Simulation summary

Crystal, Symmetry, System, Functional, Result, experimental value
BaIn₂Sb₄, No. 14, -, HSE06, computed least direct gap 1.06 eV, BaIn2Sb4 (Pnma): band gap 0.1 eV (approximate)
LiRh₂Bi, No. 225, (1 1 0)-oriented surface, the study of adsorption in BEEF-vdW (on RPBE's structures), spread of the adsorption energy of H over BEEF-vdW's ensemble 0.11 eV; spread of the adsorption energy of OOH over BEEF-vdW's ensemble 0.46 eV; spread of the adsorption energy of H less that of OOH over BEEF-vdW's ensemble 0.38 eV, -
Co7Ge8NbTe8, P1, -, r2SCAN, computed band gap 0.25 eV, -
Mn3Fe13, Amm2, -, r2SCAN, mean energy of a set of vacancies 1.61 eV, -